DFT results

Crystal, Space group, Functional, Average volume per atom [A^3/atom]
CrVO3, P1, r2SCAN+U, 10